DFT results

## the gas-phase dissociative electron attachment e⁻ + Ta(NtBu)H3 → TaH3 + NtBu⁻
CCSD(T)//ωB97X-D3(BJ) results
remark: not checked against measurements
thermochemical onset at 0 K: 6.50 eV